Computed values

rev-vdW-DF2 gives the reaction Ru(C2H5)Cp(CO)2* → Ru(C2H5)Cp(CO)* + CO* on Ru(10-15) precovered with 4.1 C2H5 per nm² (1.69 nm² cell) (remark: this method missed its lab check on clean surfaces' barriers) a forward activation barrier from the adsorbed reactant of 0.24 eV.
r2SCAN meta-GGA gives a Si dangling bond (backed by three O) with added S near the interface of SiO2 on Si0.75Ge0.25(001) strained to Si (3.6 Å into the amorphous SiO2 from interface 2) (remark: one site in one model; shallow levels aren't counted; a lower structure may be missing) a stable charge from the valence band maximum to the conduction band minimum of Si0.75Ge0.25 of -1 e.
r2SCAN on HSE06 geometries gives the Fe_Ga–H_i pair in β-Ga2O3 in C2/m (charge 0, spin 2, on the Ga site with 6 O at a mean 2.00 Å, about C1 symmetry, nucleus: O with 2 Ga at 1.81 to 1.82 Å and 1 Fe at 1.99 Å, 1.99 Å from the atom with the most spin) a nuclear quadrupole coupling constant of ¹⁷O of 5.81 MHz and a net spin within the atom's Voronoi cell of 0.073 electrons.
r2SCAN meta-GGA gives interstitial Cu at the P core of the 30° Shockley partial in InP in F-43m (Burgers vector 1/6⟨112⟩, line along ⟨110⟩, glide plane (111), core structure: glide set, with its core atoms paired along the line, one defect per 16.7 Å of line) (remark: this method missed its lab check in Si; includes the potential of a charged line, which depends on the cell) a defect–dislocation binding energy at midgap E_F, q = -1 at the core and q = +1 in the bulk, positive for attraction of 0.82 eV and a dislocation binding energy of the defect with charge +1, positive if attractive of 0.15 eV.